Simulation summary

vdW-DF-cx gives Zr2CrWTa4C8 (space group P-1, No. 2) a net magnetic moment μ of 0.11 Bohr magnetons per atom.
MACE-MPA-0 (machine-learned potential) predicts that TiCo2P2 (space group I4/mmm, No. 139) has a cell volume per atom of 11.9 Å3/atom.
MGGAC gives W2As2Se (space group R-3m, No. 166) a DOS within ~0.2 eV of EF of 0.441 states/eV per atom.
mBJ gives Be2Mg5S4Se3 (space group R3m) a conduction-band effective mass of 0.33 m0.
PBEsol+DMFT gives Fe2Co2Pt5Au3 (space group Cm, No. 8) a maximum long-time d-shell magnetic moment in the paramagnetic phase of 2.860 μ_B and a largest instantaneous d-shell magnetic moment of 3.002 μ_B.
r2SCAN meta-GGA gives Sc2CoAl4Ge2 (space group I4/mmm, No. 139) (-3.6% equibiaxial strain in (100)) a unit cell dimension c of 18.09 Å, a volumetric mass density of 4.671 g/cm3, a mean nearest-neighbour distance of 2.478 Å, a minimum first-shell distance around Ge of 2.646 Å, a longest Ge–neighbour distance in the first coordination sphere of 2.825 Å and a lattice strain Δd/d0 of the (100) planes of 1.726 %.
SOGGA11 gives In6PAs5 (space group C222, No. 21) (remark: without LO-TO splitting) an ω_max(Γ) of 296 cm^-1.
DFT-LDA predicts that MnAgCuAl (space group F-43m) (+2% biaxial strain in the (001) plane, other dimensions held) has a net magnetic moment μ of 0.90 Bohr magnetons per atom.
r2SCAN meta-GGA gives La3In4Ge2 (space group C2/m, No. 12) (-3% equibiaxial strain in (001)) a DOS within ~0.2 eV of EF of 0.349 states/eV per atom, an E_strain of 27.55 meV atom⁻¹ and an avg. in-plane stress (+ = tension) of -5.664 GPa.
PET-OMAD-S (machine-learned potential) predicts that Au2Cu3 (space group R-3m, No. 166) has a formation energy per atom of 0.03 eV atom⁻¹.
DFT (PBEsol) gives Cs2MnF5 (space group P4/mmm, No. 123) (remark: not the ground state) a largest single-site spin moment (m_max) of 3.642 μ_B, a magnetocrystalline anisotropy energy (MAE, easy axis positive) of 0.130 meV atom⁻¹, a MAE per unit volume (positive for easy-axis anisotropy) of 0.986 MJ/m³ and a M_orb for the most magnetic atomic species of -0.032 μ_B.
PET-OMAD-S (machine-learned potential) predicts that Ta5In2C3 (space group R-3m, No. 166) has a lowest zone-centre optic mode frequency (negative when imaginary) of 44.46 cm^-1.